Computed values

At the ωB97M-V (PySCF) level, the HF + Si3O3 ring reaction (H-terminated ring, H2Si site) shows a reaction energy ΔE of -0.566 eV.